{"formula": "amorphous Al2O3", "case": "reaction Al-O + HBr → Al-Br + H-O of one molecule with one Al-O bond, at one 1.79 Å bond picked as typical, with the attacked Al bonded to 4 O, and the leaving O to 3 Al at angles of 125° and 134° to the bond, in the product", "xc": "r²SCAN+rVV10", "remark": "a learned potential made the glass; other bonds change too; the molecule falls apart with no barrier", "distance from the attacked Al to the leaving O [Å]": 2.50, "distance from the attacked Al to the molecule's Br [Å]": 2.36, "distance from the molecule's Br to the transferred H [Å]": 2.49, "distance from the leaving O to the transferred H [Å]": 0.98}